{"compound": "hexagonal CoPt", "space_group": "No. 194", "method": "r2SCAN meta-GGA", "calculated density [g/cc]": 15.73, "energy relative to competing phases [meV per atom]": 51, "total DOS at the Fermi energy [per eV per atom]": 0.72, "observed": "CoPt (P4/mmm): density = 15.7 g/cm³ (permanent-magnet alloy, 76.7 wt% Pt)"}
{"compound": "orthorhombic CdZnSn2O6", "space_group": "No. 73", "method": "r2SCAN meta-GGA", "calculated density [g/cc]": 6.84, "energy relative to competing phases [meV per atom]": 68, "atomisation energy per atom [eV/atom]": 4.25}
{"compound": "orthorhombic Ni8Cu3ZnGa2Ge5", "space_group": "No. 38", "method": "r2SCAN meta-GGA", "calculated density [g/cc]": 8.20, "atomisation energy per atom [eV/atom]": 4.16, "total DOS at the Fermi energy [per eV per atom]": 0.43}
{"compound": "orthorhombic RbZr2Ti4Si10AsTe", "space_group": "No. 44", "method": "r2SCAN meta-GGA", "calculated density [g/cc]": 4.75, "energy relative to competing phases [meV per atom]": 44, "atomisation energy per atom [eV/atom]": 5.02, "total DOS at the Fermi energy [per eV per atom]": 0.26}
{"compound": "monoclinic Ga2AlTe3", "space_group": "No. 12", "method": "r2SCAN+rVV10", "calculated density [g/cc]": 4.91, "energy relative to competing phases [meV per atom]": 0, "atomisation energy per atom [eV/atom]": 3.30}
{"compound": "K3BaMn2Al2O8", "space_group": "P-4", "method": "r2SCAN+U", "calculated density [g/cc]": 3.74, "energy relative to competing phases [meV per atom]": 74}
{"compound": "tetragonal Fe4GaAl6", "space_group": "No. 107", "system": "no spin", "method": "r2SCAN meta-GGA", "calculated density [g/cc]": 5.34, "atomisation energy per atom [eV/atom]": 3.95, "total DOS at the Fermi energy [per eV per atom]": 0.963}
{"compound": "tetragonal CdZn3O4", "space_group": "No. 121", "method": "r2SCAN+rVV10", "calculated density [g/cc]": 6.09, "energy relative to competing phases [meV per atom]": 49, "atomisation energy per atom [eV/atom]": 3.73}
{"compound": "monoclinic Pb2YTaO6", "space_group": "No. 15", "method": "r2SCAN meta-GGA", "calculated density [g/cc]": 8.93, "atomisation energy per atom [eV/atom]": 6.05}
{"compound": "Li2BeB4C4", "space_group": "P21/m", "method": "r2SCAN+rVV10", "calculated density [g/cc]": 2.27, "energy relative to competing phases [meV per atom]": 13, "atomisation energy per atom [eV/atom]": 6.05}
{"compound": "tetragonal Sc4Sb2O", "space_group": "No. 139", "method": "r2SCAN meta-GGA", "calculated density [g/cc]": 5.21, "energy relative to competing phases [meV per atom]": 89, "atomisation energy per atom [eV/atom]": 5.01, "total DOS at the Fermi energy [per eV per atom]": 0.53}
{"compound": "Cu3VO4", "space_group": "P-1", "method": "r2SCAN+U", "calculated density [g/cc]": 5.50, "energy relative to competing phases [meV per atom]": 22}
{"compound": "hexagonal Ba10O(PO4)6", "space_group": "No. 174", "method": "r2SCAN meta-GGA", "calculated density [g/cc]": 4.65, "energy relative to competing phases [meV per atom]": 21, "atomisation energy per atom [eV/atom]": 5.84}
{"compound": "tetragonal Fe4Pd4B", "space_group": "No. 139", "method": "r2SCAN meta-GGA", "calculated density [g/cc]": 9.18, "energy relative to competing phases [meV per atom]": 182, "atomisation energy per atom [eV/atom]": 4.58, "total DOS at the Fermi energy [per eV per atom]": 0.58}
{"compound": "triclinic MnSn3", "space_group": "No. 2", "method": "r2SCAN meta-GGA", "calculated density [g/cc]": 7.05, "energy relative to competing phases [meV per atom]": 127, "atomisation energy per atom [eV/atom]": 3.15, "total DOS at the Fermi energy [per eV per atom]": 0.48}
{"compound": "ErNi2B2", "space_group": "C2/c", "method": "r2SCAN meta-GGA", "calculated density [g/cc]": 8.66, "energy relative to competing phases [meV per atom]": -17, "total DOS at the Fermi energy [per eV per atom]": 0.45}
{"compound": "antiperovskite La3SnN", "method": "r2SCAN meta-GGA", "calculated density [g/cc]": 6.83, "energy relative to competing phases [meV per atom]": -39, "atomisation energy per atom [eV/atom]": 5.11, "total DOS at the Fermi energy [per eV per atom]": 0.63}
{"compound": "AgMg2InS4", "space_group": "Pmn21", "method": "r2SCAN meta-GGA", "calculated density [g/cc]": 3.51, "energy relative to competing phases [meV per atom]": 14, "atomisation energy per atom [eV/atom]": 3.68}
{"compound": "hexagonal W2ReC3", "space_group": "No. 189", "method": "r2SCAN meta-GGA", "calculated density [g/cc]": 15.93, "energy relative to competing phases [meV per atom]": 47, "atomisation energy per atom [eV/atom]": 7.81, "total DOS at the Fermi energy [per eV per atom]": 0.24}
{"compound": "LiBa3TeF5", "space_group": "P4/nmm", "method": "r2SCAN meta-GGA", "calculated density [g/cc]": 4.89, "energy relative to competing phases [meV per atom]": 37, "atomisation energy per atom [eV/atom]": 4.98}
{"compound": "orthorhombic Ru2Ir3B3", "space_group": "No. 38", "method": "r2SCAN meta-GGA", "calculated density [g/cc]": 14.35, "energy relative to competing phases [meV per atom]": 91, "atomisation energy per atom [eV/atom]": 6.72, "total DOS at the Fermi energy [per eV per atom]": 0.52}
{"compound": "trigonal Mg2Mo2C", "space_group": "No. 164", "method": "r2SCAN meta-GGA", "calculated density [g/cc]": 5.28, "atomisation energy per atom [eV/atom]": 4.45, "total DOS at the Fermi energy [per eV per atom]": 0.737}
{"compound": "monoclinic V2Si4O13", "space_group": "No. 5", "method": "r2SCAN+U", "calculated density [g/cc]": 2.34}
{"compound": "trigonal Ba6CaNi2W3O18", "space_group": "No. 164", "method": "r2SCAN meta-GGA", "calculated density [g/cc]": 7.36, "energy relative to competing phases [meV per atom]": 6, "atomisation energy per atom [eV/atom]": 6.06}